First-principles data

the cesium beryllium oxide Cs4Be3O5 (space group C2/c) was studied in r²SCAN shifted to the HSE06 gap, where its n (E ∥ b, λ = 589 nm) equals 1.76, its refractive index n at 55° from [100] (λ = 589 nm) equals 1.78 and its index of refraction at 589 nm for light polarized 28° from the c-axis equals 1.80.
Within r²SCAN+U, Mn3GeO4 (space group Pmn21) is found to have a B/G ratio of 5.54, a longitudinal sound velocity of 4.83 km/s, a transverse wave speed cT of 1.84 km/s, a mean sound velocity vm of 2.09 km/s, a T_Debye of 259 K and a theoretical minimum κL of 0.82 W m⁻¹ K⁻¹.
intermetallic Ti2Pt9Au (space group P4/mmm) was studied in r²SCAN, where its average interband dielectric loss factor ε″ over the 800–2500 nm band equals 46.
the cesium lithium gallium sulfide Cs2Li3GaS4 (space group Ibam) was studied in r²SCAN, where its shortest Ga–S distance equals 2.30 Å, its shortest Li–S distance equals 2.45 Å and its shortest Cs–S distance equals 3.62 Å.